DFT results

stishovite (SiO2) [P4_2/mnm], (1 0 0) slab, 6.4 Å thin film; HSE06@PBE; conduction band minimum below the vacuum level 3.6 eV; vs experimental value: SiO2 (phase not stated): electron affinity = 0.9 eV